Calculated properties

With r²SCAN+rVV10, we obtain for the AgMg(110)/Pt2Si(112) (ThH2 structure) interface a spacing of 2.09 Å.
Calculations on the Mo(110)/MgSiN2(010) (β-NaFeO2 structure) interface with r²SCAN+rVV10 yield a spacing of 1.84 Å.
With r²SCAN+rVV10, we obtain for the Ni(001)/TiB(101) (FeB structure) interface a spacing of 1.19 Å.
Calculations on the Al(111)/MgO(001) (rock salt structure) interface with r²SCAN+rVV10 yield a spacing of 2.61 Å.